First-principles data

N-vacancy defect near the interface between Si3N4 and Si(001), 4.3 Å into the amorphous Si3N4 from interface 2, at a site bonded to 3 Si, Fermi level at the VBM of Si, against N2 molecules by HISS (remark: one site in one model; not checked against measurements) → formation energy (charge +1) 4.62 eV, formation energy (charge 0) 5.44 eV, formation energy (charge -1) 7.23 eV
interstitial O in amorphous Ga-Zn oxide (Ga:Zn = 2:1), at a site where it rests at charge 0 as a peroxide ion, with O bonded to Ga at 1.90 Å, Zn at 2.15 Å, Zn at 2.31 Å, and O bonded to Zn at 2.01 Å, Zn at 2.04 Å, Fermi level at the conduction band minimum, against ½O2 by HSE06 (remark: a learned potential made the glass; not checked against measurements, and a related check on crystals missed; a single hole may be bound too weakly; one site in one model) → formation energy (charge -1) -0.47 eV